Calculations on CuAgAl2Te4 in I-4 with r2SCAN meta-GGA yield a volume of 29.0 Å³/atom.

Calculations on germanium-site aluminum (Al_Ge) in V6IrGe in Pm-3 (1/4 substitution) with r2SCAN+SOC yield a density of states within about 0.4 eV of the Fermi energy of 0.921 states/eV per atom.

Calculations on Zr6RuSn2 in P-62m with DFT (PBEsol) yield a density of states within about 0.4 eV of the Fermi energy of 0.990 states/eV per atom.

Calculations on CuZn3Ga (010) in Cmcm (11.5 Å thick film) with vdW-DF-C09 (remark: doubtful: it includes the strain energy of another functional's geometry) yield an E_surf of 1.60 J/m².

With DFT (PBEsol), we obtain for the neutral scandium vacancy (V_Sc) (14-fold site) in Sc6NiGa2 in P-62m (pure-element reservoirs, 27-atom supercell) a formation energy E_f of 1.88 eV.

Calculations on the neutral oxygen vacancy (V_O) (next to 1 Ti) in tetragonal perovskite BaTiO3 (pure-element reservoirs, 30-atom supercell) with SCAN+rVV10 (remark: doubtful: it includes the strain energy of another functional's geometry) yield a formation energy E_f of 5.92 eV.

Calculations on HfV2O6 in C2/m with r2SCAN+D3(BJ) yield an orientationally averaged effective hole mass (harmonic average) of 3.081 m0 and a maximum site-projected spin moment of 0.787 μB.

Calculations on Hf2Ru6C in Fm-3m with HSE06 hybrid DFT yield a density of states within about 0.4 eV of the Fermi energy of 0.579 states/eV per atom.

Calculations on a sheet of PdNb2Te6 with rev-vdW-DF2 yield a density of states within about 0.4 eV of the Fermi energy of 0.345 states/eV per atom.

With EAM (force field), we obtain for FeNi2Pt4 in Immm a VRH shear modulus G of 59.33 GPa, a Young's modulus (Voigt–Reuss–Hill average) of 163.6 GPa, a highest Gamma-point phonon wavenumber of the calculated cell of 228.6 1/cm, an enthalpy of mixing ΔH_mix from the Immm end members FeNi6 and FePt6 of -124.9 meV atom⁻¹, a ν (Hill average) of 0.379 and an isotropic aggregate VP of 4.194 km/s.

With vdW-DF-C09, we obtain for sulfur-site nitrogen (N_S) (site 5 of 7) in Cd2Zn5S7 in R3m (1/21 substitution) (remark: doubtful: the moment doesn't fit the electron count, so bands are partly filled on this k-mesh) a net μ_spin per cell of 0.502 μB and a maximum site-projected spin moment of 0.087 μB.

Calculations on the (100) surface of Ti2RuNiGe2 in Pmn21 (7.6 Å film) with DFT (PBEsol) yield an E_surf of 2.27 J/m².

Calculations on neutral nitrogen at an interstitial site (N_i) in Sc5RuNi2 in I4/mcm (pure-element reservoirs, 32-atom supercell) with r2SCAN meta-GGA yield a formation energy E_f of -2.47 eV.

With r2SCAN meta-GGA, we obtain for Ca2Pb (100) in Pnma (18.4 Å thick film) (remark: doubtful: it includes the strain energy of another functional's geometry) an E_surf of 0.62 J/m².

Calculations on LaPdGeP (100) in P4/nmm (10.4 Å thick film) with HSE06 hybrid DFT (remark: doubtful: it includes the strain energy of another functional's geometry) yield an E_surf of 1.19 J/m².

Calculations on tin-site cobalt (Co_Sn) in chalcopyrite CdSnAs2 (1/8 substitution) with r2SCAN meta-GGA yield a net μ_spin per cell of 1 μB and a maximum site-projected spin moment of 1.555 μB.

With DFT (PBEsol), we obtain for a thin film exposing the (001) face of ZrPdIn2 (slab thickness of about 10 Å, indexed in the ordered cell, In atoms nearest the surface replaced with Al) an average nearest-neighbor distance ⟨dNN⟩ of 2.680 angstrom, a thickness between the outermost atoms of 9.203 angstrom and a separation between a replacement atom and the closest atom in the rest of the thin film of 2.605 angstrom.

With HSE06 hybrid DFT, we obtain for gallium-site scandium (Sc_Ga) in zinc-blende GaSb in F-43m (1/16 substitution) a calculated largest energy gap near the Fermi level of 0.917 eV and a calculated occupied-unoccupied gap of 0.917 eV. In experiments on undoped GaSb (sphalerite, F-43m), the band gap is 0.7 eV.

Calculations on Co3Si7 in Im-3m with r2SCAN0 yield a calculated largest energy gap near the Fermi level of 1.255 eV and a calculated occupied-unoccupied gap of 1.255 eV.

With SevenNet-l3i5 (machine-learned potential), we obtain for the neutral magnesium vacancy (V_Mg) (next to 5 Mg, 8 Ni and 1 Sc) in Mg3ScNi4 in P4/mmm (pure-element reservoirs, 32-atom supercell) a formation energy E_f of 2.02 eV.

Calculations on Cu substituting for Zn in Ti3Zn2O in P4132 (1 in 8) with DFT (PBEsol) yield a substitution energy E_sub of 0.29 eV.

Calculations on Mo3Ru2Ni (11-20) in P-6m2 (6.8 Å thick film) with HISS yield a density of states within about 0.2 eV of the Fermi energy of 0.525 states/eV per atom.

Calculations on Y2RuFe3 (10-10) in P6_3/mmc (8.7 Å thick film) with PET-OMat-S (machine-learned potential) yield an E_surf of 1.22 J/m².

With r2SCAN+SOC, we obtain for Zr5InPb3 in P6_3/mcm a density of states within about 0.4 eV of the Fermi energy of 0.649 states/eV per atom.